Simulation summary

1. SiH3I (P21/c): r²SCAN+rVV10 shifted to the HSE06 gap direct absorption edge (α = 1 μm⁻¹) 5.27 eV, calculated offset of the absorption onset above the band gap 0.17 eV, direct absorption edge (α = 10 μm⁻¹) 5.35 eV, 589 nm absorption coefficient due to k-conserving transitions 0.00 per μm, ideal PCE at 0.5 μm absorber thickness (direct transitions only) 0.0 %
2. Al3FO4 (Cc): DFT-r2SCAN mean Al Bader volume 3.2 Å3, mean O Bader volume 12.6 Å3, mean F Bader volume 11.6 Å3
3. AgAuBi2Ca2 (Pm): r²SCAN+rVV10 N_3d(E_F) of Ca in states/(eV·Ca atom) 0.022, N_4d(E_F) of Ag in states/(eV·Ag atom) 0.004, N_5d(E_F) of Au in states/(eV·Au atom) 0.006, N_6s(E_F) of Bi in states/(eV·Bi atom) 0.004, N_6p(E_F) of Bi in states/(eV·Bi atom) 0.044
4. GaPt5Zr (P4/mmm): DFT-r2SCAN single-crystal elastic constant C11 315 GPa, single-crystal elastic constant C12 174 GPa, single-crystal elastic constant C13 161 GPa, single-crystal elastic constant C33 290 GPa, single-crystal elastic constant C44 95.3 GPa, single-crystal elastic constant C66 124 GPa
5. Mg4YZn (Pmma): DFT-r2SCAN unscreened Drude plasma energy 3.91 eV, minimum principal-axis bare plasma energy ħω_p,min 3.14 eV, lowest volume plasmon energy E_p 11.40 eV, plasmonic quality factor −ε_1/ε_2 at 633 nm 0.70, α_s (opaque sample) 30 %, visible transmittance T_vis at a film thickness of 10 nm 20 %
6. DyPS3Se (P-1): DFT-HSE06 (remark: 4f levels left out) calculated band-gap energy 2.67 eV
7. Ca2FeO6W (P-1): r²SCAN+U critical temperature for antiferromagnetic order 20 K, magnetic transition temperature (MFA) 25 K, Curie-Weiss temperature θ_CW -34 K, bandwidth of spin-wave excitations 3.8 meV, speed of the fastest magnons 2.6 km s⁻¹, slowest spin-wave velocity v_sw 2.0 km s⁻¹
8. H9Rb2Re (P-62m): DFT-r2SCAN calculated lowest direct energy gap with spin–orbit effects 5.57 eV
9. chopinite trimagnesium phosphate: DFT-r2SCAN electron m* at 9° relative to [101] 0.49 m_0, electron effective mass perpendicular to that direction 0.47 m_0
10. Ag2BaMg4 (P42/mnm): DFT-r2SCAN average partial charge on barium by Bader partitioning 1.17 e, average partial charge on magnesium by Bader partitioning 1.07 e, average partial charge on silver by Bader partitioning -2.72 e
11. O24P6Ta3W (R3): r²SCAN+U shifted to the HSE06 gap refractive index extrapolated to infinite wavelength 1.84, ion-clamped dielectric constant 3.39, real refractive index (589 nm) 1.76, Δn(λ → ∞) 0.004, birefringence at 589 nm 0.016, direct absorption edge (α = 1 μm⁻¹) 1.53 eV
12. aluminum monoselenide (P63/mmc): r²SCAN+rVV10 m_e* in the ab plane 0.47 m_0, m_e* along c 0.52 m_0